AlInP2 (P-4m2, No. 115) by DFT (LDA) => lowest optical phonon at the zone centre (negative if imaginary) 98.48 cm⁻¹
Al2CuRh (P4/mmm, No. 123), biaxially strained by +1% in the (001) plane by PET-OMAD-S (machine-learned potential) => lowest optical phonon at the zone centre (negative if imaginary) 133.0 cm⁻¹
FeMnLa2O6 (R-3, No. 148) by PET-OMat-S (machine-learned potential) => lowest optical phonon at the zone centre (negative if imaginary) -371.7 cm⁻¹
MoWS2Se2 (P-6m2, No. 187), biaxially strained by -4.5% in the (0001) plane, cell otherwise fixed by PBE+D3(BJ) => lowest optical phonon at the zone centre (negative if imaginary) 36.92 cm⁻¹, mean electronic relative permittivity 13.95, long-wavelength refractive index (mean over directions) 3.735
SnAlAu2 (P-6m2, No. 187), under uniaxial strain of -2.25% in the [0001] direction by DFT-PBEsol => lowest optical phonon at the zone centre (negative if imaginary) 43.89 cm⁻¹
tetragonal FeTe (P4/nmm) by r2SCAN+rVV10 (remark: doubtful) => lowest optical phonon at the zone centre (negative if imaginary) 90.02 cm⁻¹
CaMnS3 (P63mc) by MACE-MPA-0 (machine-learned potential) => lowest optical phonon at the zone centre (negative if imaginary) -117.5 cm⁻¹
γ-CuBr, under uniaxial strain of -0.8% in the [110] direction by GFN1-xTB (tight binding) => lowest optical phonon at the zone centre (negative if imaginary) 168.2 cm⁻¹